First-principles data

* MoO₂* dissociation to MoO* + O* on O/Mo(110) with an initial coverage of 10.7 O atoms/nm², 1.12 nm² cell: harmonic transition-state theory on RPBE//rev-vdW-DF2 (remark: the layer rearranges into a higher form than its reference, and a lower one may exist; the layer has a lower arrangement that the search missed; the barrier may be too high, as the path starts above the reactants' lowest state; the saddle has no imaginary mode on a rigid slab; the barrier may be too low, as DFT didn't follow the whole path) log10 k_fwd (s⁻¹) at 200 °C -3.4, log10 k_fwd (s⁻¹) at 300 °C -0.8, log10 k_fwd (s⁻¹) at 400 °C 1.1
* dissociation of adsorbed SiI₃N(C(CH₃)(NCH(CH₃)₂))(CH(CH₃)₂) into adsorbed iPr-amd and adsorbed SiI₃ on Ni/Si-terminated NiSi(111), iPr-amd: N,N'-diisopropylacetamidinate: RPBE//rev-vdW-DF2 (remark: only an estimate, as no saddle converged) TS energy vs. gas-phase reactant 1.59 eV
* Cl substituting on the Si site at the (211) twin interface in C11b-type MoSi₂, one solute atom per 0.85 nm²: RPBE (remark: not checked against measurements) solute-induced change in the work of separation per solute atom in the Rice-Wang model, solute staying where cleavage leaves it (negative = embrittling) -2.79 eV
* Br in place of one Nb atom 4.6 Å below the Nb(110) surface: rev-vdW-DF2 (remark: this method missed its lab check on pure metals) substitution energy ΔE_sub (Br source: HBr gas minus 0.5 H₂, Nb sink: solid Nb) 1.42 eV
* initially bare TiN(100), then modified (N replaced by 2 O: 5.6 per nm²), recoil ejection of O from the surface, kick along the outward normal to the O atom, which has 2 O-Ti bonds to the surface and lies 0.02 Å below the highest atom, 0.71 nm² cell at 0 K: r2SCAN molecular dynamics (remark: not checked against measurements; from the kinematics of one elastic head-on hit from behind, so not a sputtering threshold) E_min for He ions to deliver the threshold recoil 18.1 eV, E_min for Ne ions to deliver the threshold recoil 11.8 eV, E_min for Ar ions to deliver the threshold recoil 14.2 eV, E_min for Kr ions to deliver the threshold recoil 21.6 eV, E_min for Xe ions to deliver the threshold recoil 30.0 eV, incident e⁻ energy at the onset of ejection by direct momentum transfer 78.7 keV
* isolated Mo_ad on Cu(111) (biaxial tension, ε = 1.5%): RPBE (remark: not checked against measurements) adatom migration barrier for hopping in the most favorable direction 0.020 eV
* Y + Os system (two neutral atoms in free space), lowest electronic state found, head-on collision, by centre-of-mass energy: scalar-relativistic ωB97M-V (remark: not checked against measurements) minimum internuclear distance at a collision energy of 300 eV 0.942 Å, minimum internuclear distance at a collision energy of 1000 eV 0.707 Å, minimum internuclear distance at a collision energy of 3000 eV 0.519 Å
* hydroxylated m-HfO₂(-111) slab with 2.3 singly coordinated and 2.3 bridge-bonded OH groups per nm² of surface, C atom (in C12H30HfN3; bonded to 2 H, N and C; one of 5 alike) of the adsorbed product of the step O-H* + Hf(NEt2)4 → O-Hf(NEt2)3* + HNEt2, coverage 0.76 per nm²: HSE06 ΔSCF on r2SCAN+rVV10 geometries (remark: not checked against measurements; the product may have lower forms) core-level C 1s binding-energy shift (relative to C bonded to 2 H, N and C in gaseous Hf(NEt2)4) -0.05 eV